Computed values

rock-salt TiC (space group Fm-3m), +1.5% uniaxial strain along [001], other dimensions held by AM05 => DOS within ~0.2 eV of E_F 0.151 states/eV per atom, ⟨v_F⟩ 5.573 10⁵ m/s, isotropically averaged Drude plasma energy 3.580 eV, bare in-plane plasma frequency ω_p,ab 3.579 eV, ω_p ∥ c 3.582 eV, ⟨ρλ⟩ (orientational average) 23.30 10⁻¹⁶ Ω m²
Al2BNP2 (space group Cm, monoclinic) by MACE-MPA-0 (machine-learned potential) => VRH shear modulus G 50.76 GPa, isotropic Young's modulus in the Voigt–Reuss–Hill (VRH) scheme 130.2 GPa, polycrystalline Poisson's ratio ν (Hill average) 0.282, Vickers hardness predicted by an empirical model 7.665 GPa, polycrystalline P-wave velocity 7.783 km/s, aggregate shear-wave velocity V_S 4.286 km/s
BaCd2F6 (space group Immm) by PBEsol => VRH shear modulus G 17.30 GPa, isotropic Young's modulus in the Voigt–Reuss–Hill (VRH) scheme 48.66 GPa, polycrystalline Poisson's ratio ν (Hill average) 0.406, polycrystalline P-wave velocity 4.316 km/s, aggregate shear-wave velocity V_S 1.716 km/s
TaZr2Si3C6 (space group P3m1, trigonal) by PBEsol (remark: doubtful: the average over energy may be far from the value at the Fermi level itself, and can even change the other way) => DOS within ~0.4 eV of E_F 0.243 states/eV per atom
B2NP (space group P-4m2, tetragonal) by vdW-DF2 => volume per atom 9.0 A^3/atom
HZnOF (space group Pnma, orthorhombic), [100], [010] shear strain component = +4.5% by r2SCAN (remark: without LO-TO splitting) => ω_max(Γ) 3688 cm^-1
Ga3B2Sb5 (space group R3m) by r2SCAN => crystallographic density D_x 5.715 g/cm³, mean nearest-neighbour (NN) spacing 2.442 Å, lattice parameter a 4.088 Å, c-axis lattice parameter 50.57 Å, average distance from the Sb site to its first coordination shell 2.506 Å
NaFeS3 (space group R-3, rhombohedral), ε_biax = -2% in the (0001) plane by HSE06 => volume per atom 18.6 A^3/atom
MgLi2SiTe4 (space group I-42m, tetragonal), ε_[100] = -1%, uniaxial by r2SCAN => volume per atom 30.3 A^3/atom
Sc6AlGaSi4 (space group C2/m, monoclinic) by PBEsol => DOS within ~0.4 eV of E_F 0.554 states/eV per atom, VRH shear modulus G 62.73 GPa, isotropic Young's modulus in the Voigt–Reuss–Hill (VRH) scheme 155.0 GPa, highest Gamma-point phonon wavenumber of the calculated cell 394.5 cm^-1, enthalpy of mixing ΔH_mix from the Immm end members Sc3AlSi2 and Sc3GaSi2 0.069 meV per atom, polycrystalline Poisson's ratio ν (Hill average) 0.236
RuCu2Al (space group Pmmm) by PBEsol => ΔE_f -0.21 eV per atom
Ba3CaFe2O9 (space group P-3m1) by HSE06 (remark: not the ground state) => ΔE_f -2.06 eV per atom
BaSrCdSb2 (space group Cmc21, orthorhombic) by HSE06 => m_e* 0.27 m₀
ZrNbRuN3 (space group P6322, hexagonal) by MS-B86bl => DOS within ~0.4 eV of E_F 0.535 states/eV per atom
TaIr2 (space group Cmcm) by r2SCAN+SOC => DOS within ~0.2 eV of E_F 0.653 states/eV per atom
ZnSiN2 (space group P3m1, trigonal), under uniaxial strain of +1.5% in the [11-20] direction, other dimensions fixed by r2SCAN => mean nearest-neighbour (NN) spacing 1.780 Å, shortest bond length from Si to its first coordination sphere 1.648 Å, distance from silicon to the furthest atom in its first coordination sphere 1.648 Å
zinc-blende HgTe, ε_biax = -2.4% in the (001) plane by CAM-B3LYP => calculated band gap 2.13 eV [experiment: unstrained HgTe (zincblende, F-43m): band gap = 0.0 eV (298 K, zero-gap, direct)]
WFe3Si2 (space group P4/mmm) by rev-vdW-DF2 => DOS within ~0.4 eV of E_F 0.595 states/eV per atom
CdScGaSe2Te2 (space group C2, monoclinic) by r2SCAN (remark: without LO-TO splitting) => ω_max(Γ) 278 cm^-1
SrLaAgCu (space group F-43m, cubic), using the CaLaAgCu cell parameters by HSEsol => DOS within ~0.2 eV of E_F 0.663 states/eV per atom, ⟨v_F⟩ 4.497 10⁵ m/s
Ba3GeN (space group Pm-3m, cubic), using the Ba3SnN cell parameters by LAK => calculated band gap 0.00 eV
Sn2GeSi5 (space group P3m1, trigonal) by HSE06 (remark: doubtful) => calculated direct gap E_g,dir 0.231 eV
AlGaTa2O8 (space group Cm, monoclinic) by vdW-DF-cx+U (remark: doubtful) => m_e* 1.34 m₀
rock-salt InN (space group Fm-3m), -1.5% uniaxial strain along [110] by optB88-vdW => DOS within ~0.2 eV of E_F 0.119 states/eV per atom, ΔE vs. the undeformed cell 2.527 meV per atom, uniaxial stress (+ tensile, − compressive) -3.919 GPa
SnGe9 (space group I-4m2, tetragonal) by HSE06 => ΔE_f 0.03 eV per atom
InGa3Te2S2 (space group P3m1, trigonal) by r2SCAN+D3(BJ) => volume per atom 26.9 A^3/atom
Y3AuAg2 (space group P-3m1) by HSE06 => C33 120.9 GPa, C44 30.50 GPa, polycrystalline Poisson's ratio ν (Hill average) 0.313, polycrystalline P-wave velocity 3.846 km/s, aggregate shear-wave velocity V_S 2.008 km/s, Debye characteristic temperature from elastic data 232.5 K
VW2CN2 (space group Amm2) by BLYP (remark: doubtful: it includes the strain energy of another functional's geometry) => ΔE_f -0.47 eV per atom
Mg7In (space group Fm-3m, cubic) by PBEsol => B_0 39 GPa
WTaGe2Si2 (space group Cm, monoclinic) by SevenNet-0 (machine-learned potential) => minimum optical phonon frequency ω_min at the Γ point (imaginary modes negative) 88.73 cm^-1
CaZn5O6 (space group P31m, trigonal) by r2SCAN => ΔE_f -1.86 eV per atom
HfNbAs (space group P4/nmm, tetragonal) by PBEsol => minimum optical phonon frequency ω_min at the Γ point (imaginary modes negative) 79.33 cm^-1